Computed values

Compound	System	experiment	Theory	Calculated band gap [eV]
zinc-blende MgSe (110)	8.4 Å film	bulk MgSe (zincblende, F-43m): band gap 4.0 eV	HSE06@PBE	3.74